r2SCAN0 predicts that SrZn6Pd7F42 (R-3) has an atomic volume of 12.4 Å³ per atom. DFT-HSE06 predicts that Cd11Si4O18F2 (P4mm) has a calculated E_gap with SO coupling of 2.57 eV, a calculated density of 5.96 g/cm³ and an energy relative to competing phases of 29 meV/atom. DFT-r2SCAN gives CdZnS2 (Pna21) a calculated density of 4.51 g/cm³, an energy relative to competing phases of 6 meV/atom and a cohesive energy (E_coh) of 3.00 eV atom⁻¹. DFT-r2SCAN predicts that MoAs2S (P-1) has a bulk modulus B of 64 GPa. r2SCAN+rVV10 gives Cs2LiAlAsP (Cmce) an atomic volume of 27.3 Å³ per atom. r2SCAN+rVV10 predicts that Na13Ta3W2Se20 (Cc) has a calculated density of 4.50 g/cm³, an energy relative to competing phases of 38 meV/atom and a cohesive energy (E_coh) of 3.91 eV atom⁻¹. Experiment gives ThSiO4 (P21/c) a density of 7.18 g/cm³ (huttonite, synthetic, X-ray density). DFT-r2SCAN predicts that ThSiO4 (P21/c) has a calculated density of 7.21 g/cm³, an energy relative to competing phases of 13 meV/atom and a cohesive energy (E_coh) of 7.28 eV atom⁻¹. DFT-r2SCAN predicts that the (010) facet of Ba6ZnSnO2 (Imm2) has a r2SCAN molecular adsorption energy of NH3 of -0.50 eV.